Computed values

When a single Zr adatom at a densely packed step edge of Ta(110) is calculated with PBEsol (remark: the same calculation in r2SCAN+rVV10 missed its lab check on barriers), the activation energy for adatom hopping on the upper terrace is 0.250 eV, the migration barrier along the step bottom, by hopping is 0.310 eV, the barrier for adatom descent by rolling over the step edge, from the upper-edge site is 1.587 eV, the step-edge (Ehrlich–Schwoebel) barrier for interlayer hopping, descent saddle minus terrace saddle is 1.320 eV, the step-descent barrier by exchange, from the upper step edge is 0.589 eV and the additional step-edge barrier for exchange descent, taken as descent saddle energy minus terrace saddle energy is 0.321 eV.
When a single Ru adatom at a densely packed step edge of Ni(100) is calculated with RPBE (remark: the same calculation in r2SCAN+rVV10 missed its lab check on barriers; the adatom is metastable, as it's lower once it enters or rearranges the surface), the activation energy for adatom hopping on the upper terrace is 0.865 eV, the migration barrier along the step bottom, by hopping is 0.442 eV, the barrier for adatom descent by rolling over the step edge, from the upper-edge site is 1.262 eV, the step-edge (Ehrlich–Schwoebel) barrier for interlayer hopping, descent saddle minus terrace saddle is 0.457 eV, the step-descent barrier by exchange, from the upper step edge is 0.674 eV and the additional step-edge barrier for exchange descent, taken as descent saddle energy minus terrace saddle energy is -0.131 eV.